First-principles data

Q: What does dielectric-dependent r2SCAN hybrid on r2SCAN geometries give for a vacant As site at the As-core Lomer edge dislocation in gallium arsenide (F-43m) (Burgers vector 1/2⟨110⟩, line along ⟨110⟩, glide plane (001), core structure: 5/7 ring, one defect per 16.0 Å of line) (remark: the same calculation in r2SCAN missed its lab check in Si; includes the potential of a charged line, which depends on the cell; the crystal between the cell's cores is strongly sheared)?
A: The binding energy of the defect to the dislocation, positive for attraction, Fermi level 47% of the way from VBM to CBM, charge state -1 at the core vs +1 in the bulk is 1.70 eV.

Q: What does DFT (r2SCAN) give for N interstitial at the Si-core 90° basal Shockley partial dislocation in silicon carbide (P63mc) (4H polytype, Burgers vector 1/3⟨1-100⟩, line along ⟨11-20⟩, glide plane (0001), core structure: glide set, with the single-period reconstruction, one defect per 12.3 Å of line) (remark: this method missed its lab check in Si)?
A: The binding energy to the dislocation in charge state 0 (positive = attractive) is 3.67 eV, the binding energy to the dislocation in charge state +1 (positive = attractive) is 4.12 eV and the binding energy to the dislocation in charge state -1 (positive = attractive) is 3.79 eV.

Task: estimate the dielectric-dependent r2SCAN hybrid on r2SCAN geometries result for Ta dopant on the Si lattice site at the positive (interstitial) Frank partial in silicon (Fd-3m) (Burgers vector 1/3⟨111⟩, line along ⟨110⟩, fault plane (111), core structure: 5/7 ring, with every atom fourfold, one defect per 15.4 Å of line) (remark: the same calculation in r2SCAN missed its lab check).
Answer: binding energy to the dislocation in charge state 0 (positive = attractive) 2.14 eV

Q: What does RPBE on PBEsol geometries give for substitutional Pt (W site) at the mixed-character 1/2⟨111⟩ dislocation with 71° between line and Burgers vector in tungsten (Im-3m) (Burgers vector b = 1/2⟨111⟩, ξ = ⟨111⟩, glide on (110), linear defect density of 1 per 8.2 Å) (remark: the same calculation in r2SCAN missed its lab check)?
A: The binding energy to the dislocation (positive = attractive) is 1.26 eV.

Task: estimate the DFT (r2SCAN) result for interstitial Cu at the core of the 30° Shockley partial dislocation with Zn core atoms in zinc selenide (F-43m) (Burgers vector 1/6⟨112⟩, line along ⟨110⟩, glide plane (111), core structure: glide set, unreconstructed, one defect per 16.0 Å of line) (remark: this method missed its lab check in Si; only the best place tried, as it's hardly bound or is repelled; includes the potential of a charged line, which depends on the cell).
Answer: binding energy to the dislocation in charge state +1 (positive = attractive) -0.05 eV

Q: What does HSE06 on r2SCAN geometries give for lithium on the gallium sublattice at a threading edge dislocation with b = 1/3⟨11-20⟩ in gallium nitride (P63mc) (Burgers vector 1/3⟨11-20⟩, line along [0001], glide plane (1-100), core structure: 8 ring, one defect per 10.4 Å of line) (remark: the same calculation in r2SCAN missed its lab check in Si; the clean core has a lower form, which was corrected for)?
A: The Eb to the dislocation (Eb > 0 attractive), EF − E_VBM = 0.65 eV is 2.42 eV and the Eb to the dislocation (Eb > 0 attractive), EF − E_VBM = 2.84 eV is 1.54 eV.